Computed values

optB88-vdW//rev-vdW-DF2 gives Mo(acac)3 on Mo(110) precovered with 14.3 × 10¹⁴ Al atoms/cm² (1.75 nm² cell, acac: acetylacetonate) (remark: the same calculation in rev-vdW-DF2 missed its lab check on clean surfaces; it binds differently on the clean surface) a change in adsorption energy relative to the clean surface (positive = weaker binding) of 5.62 eV.